Crystal, Space group, Theory, Remark, Highest Γ-point phonon frequency [cm-1]
In2Sc4GaN7, "Imm2, orthorhombic", MACE-MPA-0 (machine-learned potential), without LO-TO splitting, 598
Sn2N2S, "P63/mmc, hexagonal", PET-MAD-S 1.6 (machine-learned potential), without LO-TO splitting, 602